Calculations on gaseous WFCl3 (name: trichlorofluorotungsten) with G0W0@ωB97X-D3(BJ)//ωB97X-D3(BJ) (remark: not checked against measurements) yield an electron binding energy of occupied level 1, numbered downward from the highest with degenerate levels taken together of 8.6 eV, an electron binding energy of occupied level 2, numbered downward from the highest with degenerate levels taken together of 11.9 eV, an electron binding energy of occupied level 3, numbered downward from the highest with degenerate levels taken together of 12.3 eV, an electron binding energy of occupied level 4, numbered downward from the highest with degenerate levels taken together of 12.6 eV, an electron binding energy of occupied level 5, numbered downward from the highest with degenerate levels taken together of 13.1 eV and an electron binding energy of occupied level 6, numbered downward from the highest with degenerate levels taken together of 13.8 eV.

With G0W0@ωB97X-D3(BJ)//ωB97X-D3(BJ), we obtain for gaseous Cu(CO)2 (name: dicarbonylcopper) (remark: not checked against measurements) an electron binding energy of occupied level 1, numbered downward from the highest with degenerate levels taken together of 6.0 eV, an electron binding energy of occupied level 2, numbered downward from the highest with degenerate levels taken together of 10.6 eV, an electron binding energy of occupied level 3, numbered downward from the highest with degenerate levels taken together of 11.2 eV, an electron binding energy of occupied level 4, numbered downward from the highest with degenerate levels taken together of 11.5 eV, an electron binding energy of occupied level 5, numbered downward from the highest with degenerate levels taken together of 14.7 eV and an electron binding energy of occupied level 6, numbered downward from the highest with degenerate levels taken together of 15.0 eV.

With G0W0@ωB97X-D3(BJ)//ωB97X-D3(BJ), we obtain for gaseous MoCp(CO)2(NO) (name: dicarbonyl(cyclopentadienyl)(nitrosyl)molybdenum) (remark: not checked against measurements) an electron binding energy of occupied level 1, numbered downward from the highest with degenerate levels taken together of 7.7 eV, an electron binding energy of occupied level 2, numbered downward from the highest with degenerate levels taken together of 8.2 eV, an electron binding energy of occupied level 3, numbered downward from the highest with degenerate levels taken together of 8.5 eV, an electron binding energy of occupied level 4, numbered downward from the highest with degenerate levels taken together of 10.0 eV, an electron binding energy of occupied level 5, numbered downward from the highest with degenerate levels taken together of 13.4 eV and an electron binding energy of occupied level 6, numbered downward from the highest with degenerate levels taken together of 13.8 eV.

Calculations on gaseous VMe3 (name: trimethylvanadium) with G0W0@ωB97X-D3(BJ)//ωB97X-D3(BJ) (remark: not checked against measurements) yield an electron binding energy of occupied level 1, numbered downward from the highest with degenerate levels taken together of 8.6 eV, an electron binding energy of occupied level 2, numbered downward from the highest with degenerate levels taken together of 9.4 eV, an electron binding energy of occupied level 3, numbered downward from the highest with degenerate levels taken together of 9.6 eV, an electron binding energy of occupied level 4, numbered downward from the highest with degenerate levels taken together of 10.4 eV, an electron binding energy of occupied level 5, numbered downward from the highest with degenerate levels taken together of 10.4 eV and an electron binding energy of occupied level 6, numbered downward from the highest with degenerate levels taken together of 13.4 eV.

With G0W0@ωB97X-D3(BJ)//ωB97X-D3(BJ), we obtain for gaseous SnH2(vinyl) (name: dihydrido(vinyl)tin) (remark: not checked against measurements) an electron binding energy of occupied level 1, numbered downward from the highest with degenerate levels taken together of 8.0 eV, an electron binding energy of occupied level 2, numbered downward from the highest with degenerate levels taken together of 10.4 eV, an electron binding energy of occupied level 3, numbered downward from the highest with degenerate levels taken together of 10.7 eV, an electron binding energy of occupied level 4, numbered downward from the highest with degenerate levels taken together of 11.1 eV, an electron binding energy of occupied level 5, numbered downward from the highest with degenerate levels taken together of 11.5 eV and an electron binding energy of occupied level 6, numbered downward from the highest with degenerate levels taken together of 11.8 eV.

Calculations on gaseous SiF3Br (name: bromotrifluorosilane) with G0W0@ωB97X-D3(BJ)//ωB97X-D3(BJ) yield an electron binding energy of occupied level 1, numbered downward from the highest with degenerate levels taken together of 12.2 eV, an electron binding energy of occupied level 2, numbered downward from the highest with degenerate levels taken together of 14.4 eV, an electron binding energy of occupied level 3, numbered downward from the highest with degenerate levels taken together of 16.1 eV, an electron binding energy of occupied level 4, numbered downward from the highest with degenerate levels taken together of 16.7 eV, an electron binding energy of occupied level 5, numbered downward from the highest with degenerate levels taken together of 17.3 eV and an electron binding energy of occupied level 6, numbered downward from the highest with degenerate levels taken together of 18.1 eV.

With G0W0@ωB97X-D3(BJ)//ωB97X-D3(BJ), we obtain for gaseous RhH2Cl (name: chlorodihydridorhodium) (remark: not checked against measurements; a species has a lower, rearranged form) an electron binding energy of occupied level 1, numbered downward from the highest with degenerate levels taken together of 9.5 eV, an electron binding energy of occupied level 2, numbered downward from the highest with degenerate levels taken together of 9.6 eV, an electron binding energy of occupied level 3, numbered downward from the highest with degenerate levels taken together of 10.3 eV, an electron binding energy of occupied level 4, numbered downward from the highest with degenerate levels taken together of 12.0 eV, an electron binding energy of occupied level 5, numbered downward from the highest with degenerate levels taken together of 12.1 eV and an electron binding energy of occupied level 6, numbered downward from the highest with degenerate levels taken together of 12.6 eV.

Calculations on gaseous IrF3(OH) (name: trifluoro(hydroxo)iridium) with G0W0@ωB97X-D3(BJ)//ωB97X-D3(BJ) (remark: not checked against measurements) yield an electron binding energy of occupied level 1, numbered downward from the highest with degenerate levels taken together of 11.6 eV, an electron binding energy of occupied level 2, numbered downward from the highest with degenerate levels taken together of 11.8 eV, an electron binding energy of occupied level 3, numbered downward from the highest with degenerate levels taken together of 12.2 eV, an electron binding energy of occupied level 4, numbered downward from the highest with degenerate levels taken together of 12.6 eV, an electron binding energy of occupied level 5, numbered downward from the highest with degenerate levels taken together of 12.7 eV and an electron binding energy of occupied level 6, numbered downward from the highest with degenerate levels taken together of 13.2 eV.

Calculations on gaseous GaCl3(OH2) (name: aquatrichlorogallium) with G0W0@ωB97X-D3(BJ)//ωB97X-D3(BJ) yield an electron binding energy of occupied level 1, numbered downward from the highest with degenerate levels taken together of 11.6 eV.

With G0W0@ωB97X-D3(BJ)//ωB97X-D3(BJ), we obtain for gaseous ZrBr (name: zirconium monobromide) (remark: not checked against measurements; a ground state's spin is unsure) an electron binding energy of occupied level 1, numbered downward from the highest with degenerate levels taken together of 6.9 eV, an electron binding energy of occupied level 2, numbered downward from the highest with degenerate levels taken together of 7.0 eV, an electron binding energy of occupied level 3, numbered downward from the highest with degenerate levels taken together of 10.4 eV, an electron binding energy of occupied level 4, numbered downward from the highest with degenerate levels taken together of 11.1 eV, an electron binding energy of occupied level 5, numbered downward from the highest with degenerate levels taken together of 22.8 eV and an electron binding energy of occupied level 6, numbered downward from the highest with degenerate levels taken together of 35.6 eV.

Calculations on gaseous Ir(hfac) (name: (hexafluoroacetylacetonato)iridium) with G0W0@ωB97X-D3(BJ)//ωB97X-D3(BJ) (remark: not checked against measurements) yield an electron binding energy of occupied level 1, numbered downward from the highest with degenerate levels taken together of 7.8 eV, an electron binding energy of occupied level 2, numbered downward from the highest with degenerate levels taken together of 8.1 eV, an electron binding energy of occupied level 3, numbered downward from the highest with degenerate levels taken together of 8.3 eV, an electron binding energy of occupied level 4, numbered downward from the highest with degenerate levels taken together of 9.1 eV, an electron binding energy of occupied level 5, numbered downward from the highest with degenerate levels taken together of 10.6 eV and an electron binding energy of occupied level 6, numbered downward from the highest with degenerate levels taken together of 12.8 eV.

With G0W0@ωB97X-D3(BJ)//ωB97X-D3(BJ), we obtain for gaseous GeCl2(NH3) (name: amminedichlorogermanium) an electron binding energy of occupied level 1, numbered downward from the highest with degenerate levels taken together of 9.3 eV, an electron binding energy of occupied level 2, numbered downward from the highest with degenerate levels taken together of 10.7 eV, an electron binding energy of occupied level 3, numbered downward from the highest with degenerate levels taken together of 11.1 eV, an electron binding energy of occupied level 4, numbered downward from the highest with degenerate levels taken together of 11.2 eV, an electron binding energy of occupied level 5, numbered downward from the highest with degenerate levels taken together of 11.8 eV and an electron binding energy of occupied level 6, numbered downward from the highest with degenerate levels taken together of 12.5 eV.